{"compound": "Cd3 Se1 Te2", "space_group": "I-4m2", "method": "SevenNet-0 (machine-learned potential)", "energy of formation [eV per atom]": -0.53}
{"compound": "Al1 Ga1 N2", "system": "slab model of the (11-20) surface, approx. thickness 8 Å, B instead of the outermost Ga", "method": "GGA-PBEsol", "electron affinity [eV]": 3.13}
{"compound": "Al2 In1 O6 Sc1", "space_group": "P-3m1", "system": "(10-10) slab, film 11.2 angstroms in thickness", "method": "GGA-PBEsol", "surface energy [J/m²]": 1.15}
{"compound": "Ag1 Cu1", "space_group": "P4/nmm", "system": "(001) slab, film 7.2 angstroms in thickness", "method": "LDA", "remark": "doubtful: it includes the strain energy of another functional's geometry", "surface energy [J/m²]": 1.26}
{"compound": "Al3 Ga1 N4", "space_group": "P3m1", "system": "(11-20) slab, film 7.8 angstroms in thickness", "method": "GGA-PBEsol", "surface energy [J/m²]": 2.27}
{"compound": "C2 Nb1 Si1", "space_group": "R3m", "system": "neutral vacant carbon site (Va_C) (3-fold site), relative to the pure elements, supercell of 28 atoms", "method": "PET-OMAD-S (machine-learned potential)", "defect formation energy [eV]": 1.38}
{"compound": "HfTi3O8", "space_group": "Immm", "system": "Ta substituting for Ti (site 2 of 2), 1 in 9", "method": "PW91", "remark": "doubtful: it includes the strain energy of another functional's geometry", "substitution energy [eV]": 0.86}
{"compound": "In1 S1", "system": "two-dimensional structure", "method": "HSE06", "calculated widest gap near the Fermi level [eV]": 2.593, "calculated gap between filled and empty levels [eV]": 2.593}
{"compound": "MnCoF4", "space_group": "Cmmm", "system": "(100) surface, 10.1 Å film", "method": "r²SCAN", "remark": "not the ground state; doubtful: the run may have ended in a false, metastable or unconverged electronic or spin state", "work function [eV]": 5.10}
{"compound": "Al4 As2 Ga1 P3", "space_group": "Cm", "method": "GGA-PBEsol", "lattice constant a [Å]": 6.799, "lattice constant b [Å]": 3.925, "lattice constant c [Å]": 16.18}
{"compound": "Al1 P1", "space_group": "R-3m", "system": "(0001) slab, film 6.6 angstroms in thickness", "method": "GGA-PBE", "surface energy [J/m²]": 0.61}
{"compound": "C1 Ge3", "space_group": "P3m1", "system": "neutral vacant germanium site (Va_Ge) (next to 3 C), 36-atom simulation cell", "method": "PBE+D3", "density of states within about 0.4 eV of the Fermi level [states/eV per atom]": 0.199}
{"compound": "Li1 Na2 Sn1", "space_group": "P63/mmc", "system": "(10-10) slab, film 8.7 angstroms in thickness", "method": "PET-OMat-S (machine-learned potential)", "surface energy [J/m²]": 0.52}
{"compound": "C1 Ge2 Si3", "space_group": "I-4m2", "system": "(100) slab, film 3.6 angstroms in thickness", "method": "rev-vdW-DF2", "electron affinity [eV]": 4.36}
{"compound": "Fe1 Mn1 Ni1", "space_group": "I4mm", "system": "(110) slab, film 5.2 angstroms in thickness", "method": "r2SCAN+rVV10", "remark": "doubtful: it includes the strain energy of another functional's geometry", "surface energy [J/m²]": 1.57}
{"compound": "Mo1 O4 W1", "space_group": "Cm", "system": "two-dimensional structure, 1L nanosheet", "method": "r2SCAN+D3(BJ)", "cleavage energy [J/m²]": 0.42}